1. amorphous InGaZnO4, Ga atom (bonded to 4 O; 3.99 Å from the defect) at interstitial H (charge -1; as H on metal; nearest metals In at 1.7 Å, Ga at 1.9 Å, Ga at 2.9 Å, In at 3.4 Å and In at 3.5 Å): r2SCAN meta-GGA (remark: such values missed their lab check; a learned potential made the glass; usually not the lowest form at this charge) ⁷¹Ga quadrupole coupling C_Q (eQV_zz/h) 9.5 MHz, electric-field-gradient (EFG) asymmetry η 0.79